First-principles data

formula  space group  method  magnetic moment [μB per atom]  lab value
Bi2Sn2Te5  P3m1  r2SCAN+rVV10  0.00  -
MgIr2Ga4  P4/mmm  r²SCAN  0.00  -
Na2LiAs  F-43m  r2SCAN+rVV10  0.00  -
Heusler Ni2MnGe  -  r²SCAN  1.08  -
Fe3Ge  I4/mmm  r²SCAN  1.92  Fe3Ge (Ni3Sn type, P63/mmc): saturation moment per atom = 1.43 μB
CsPdP  P4/nmm  GGA-PBE  0.00  -
Li2O2  P-6m2  PBE0  0.00  -
Pt2CdZn  P4/mmm  r²SCAN  0.00  -